formula	symmetry	case	theory	remark	bulk modulus [GPa]
CsCd$_{4}$Bi$_{3}$	No. 123	-	MACE-MPA-0 (machine-learned potential)	-	14
PtAg5	P-62m	-	MACE-MPA-0 (machine-learned potential)	-	102
ordered HgSnAs$_{0.5}$Sb$_{1.5}$	No. 5	-	PET-OMAD-S (machine-learned potential)	-	45
LiInPb2O6	P-31m	-	MACE-MPA-0 (machine-learned potential)	-	117
LiC$_{2}$Se$_{2}$	No. 12	-	PBEsol	-	17
double perovskite Ba2MoNiO6	Fm-3m	-	PBEsol	not the ground state	148
FeCu$_{3}$	No. 139	same cell size and shape as FeIr$_{3}$	r2SCAN	-	64
ordered Cd$_{0.2}$Mg$_{0.8}$Se$_{0.3}$S$_{0.1}$Te$_{0.6}$	No. 6	-	PET-OMAD-S (machine-learned potential)	-	40
AuCuBr$_{6}$	No. 143	-	PET-OMAD-S (machine-learned potential)	-	23
Ba$_{2}$Cu$_{2}$Cd$_{2}$Te$_{5}$	No. 1	P1 atomic arrangement with 59% mixed pairs	PBEsol	-	33
CaNiO	No. 131	-	HSE06	-	100
MgPt$_{2}$	No. 227	-	LDA	-	196
MoAu2	P6/mmm	-	MACE-MPA-0 (machine-learned potential)	-	178
BaLaS$_{2}$Br	No. 129	-	PET-MAD-S 1.6 (machine-learned potential)	-	34
Ir$_{7}$Sn	No. 225	-	PET-MAD-S 1.6 (machine-learned potential)	-	280
HfWCSi	R3m	-	MACE-MPA-0 (machine-learned potential)	-	140
Sc$_{2}$PdZn	No. 225	-	rev-vdW-DF2	-	98
Pt$_{2}$Ge$_{3}$	No. 194	same cell size and shape as Pt$_{2}$Si$_{3}$	PBEsol	-	236
VPt3	Pm-3m	-	MACE-MPA-0 (machine-learned potential)	-	256
NaLaZr$_{2}$O$_{6}$	No. 123	-	MACE-MPA-0 (machine-learned potential)	-	166
Mg2PdH4	I4/mmm	-	r2SCAN	-	75
barium manganese tungstate	I4/mmm	-	r2SCAN	not the ground state	137
CoIn2	Fm-3m	-	HSE06	doubtful: a missing or small moment may come from starting with too little spin, or none	96
Zr$_{2}$Hf$_{2}$C$_{3}$N	No. 166	-	SevenNet-l3i5 (machine-learned potential)	-	232